DFT results

Ti3HfSi2Ge2 (Pmm2, No. 25) / BLYP / volume per atom: 17.4 Å³/atom
PtPdIr2Si4 (Pm) / PET-OMat-S (machine-learned potential) / volume per atom: 14.9 Å³/atom